Simulation summary

1. rhombohedral copper gallium telluride (space group R3m): r²SCAN+rVV10 band centre from the Fermi level (filled shells, Te 5s) -12.24 eV, electrons per atom (filled shells, Te 5p) 4.4, band centre from the Fermi level (filled shells, Te 5p) -3.82 eV
2. orthorhombic ZnSb2O(PO4)2 (space group P212121): r²SCAN+SOC r2SCAN gap with the coupling 4.18 eV
3. monoclinic Li2V2O5F2 (space group Cc): r²SCAN shifted to the HSE06 gap onset of direct absorption at 1 per μm 3.54 eV, calculated onset above band gap 0.01 eV, onset of direct absorption at 10 per μm 3.60 eV, direct absorption at 589 nm 0.00 per μm, efficiency of an ideal solar cell 0.5 μm thick by direct absorption 1.1 %
4. monoclinic CsRbAuSb (space group P21/m): r²SCAN+rVV10 electron density of states mass 0.57 m_e, effective density of conduction states at 300 K 1.1e+19 per cm³, distance to the next conduction band 0.46 eV, hole mass 2.1 m_e, hole density of states mass 2.5 m_e, effective density of valence states at 300 K 1e+20 per cm³
5. hexagonal Y3NiGa3Ge2 (space group P-62m): r²SCAN mean Bader charge (Y) 1.59 e, mean Bader charge (Ni) -0.84 e, mean Bader charge (Ga) -0.30 e, mean Bader charge (Ge) -1.52 e
6. monoclinic C15H10CsNO5 (space group P21): r²SCAN+rVV10 elastic constant (C11) 23.3 GPa, elastic constant (C12) 13.3 GPa, elastic constant (C13) 19.8 GPa, elastic constant (C22) 27.2 GPa, elastic constant (C23) 14.7 GPa, elastic constant (C33) 34.8 GPa
7. orthorhombic magnesium hydroxyfluoride (space group P212121): r²SCAN nearest neighbours (O–H) 0.97 Å, nearest neighbours (H–F) 1.82 Å, nearest neighbours (Mg–O) 2.04 Å
8. TaMo2Fe9 (space group R-3m): r²SCAN sizes of spin moments (with spin-orbit coupling, Ta) 0.51 μB, net spin moment (with spin-orbit coupling) 21.19 μB per formula unit
9. Sr3Pd8In (space group R3m): r²SCAN width of hyperbolic range 0.00 eV, mean interband ε2 from 800 to 2500 nm 40
10. orthorhombic Pt2HfSi (space group Cmcm): r²SCAN states at the Fermi level 0.34 per eV per atom
11. tetragonal Ti5InBi2 (space group I4/mcm): r²SCAN plasma frequency 2.03 eV, rms Fermi velocity 1.98 ×10⁵ m/s, resistivity times mean free path 26.5 ×10⁻¹⁶ Ω m², lowest plasma frequency 1.36 eV, highest plasma frequency 2.94 eV, resistivity times mean free path along best axis 14.0 ×10⁻¹⁶ Ω m²
12. tetragonal cobalt digermanide (space group I4/mcm): r²SCAN (remark: metallic, and in good metals electrons carry most of the heat) bulk over shear modulus 1.79, longitudinal sound speed 5.51 km/s, transverse sound speed 3.12 km/s, mean sound speed 3.46 km/s, Debye temperature 431 K, minimum lattice thermal conductivity 1.1 W/(m K)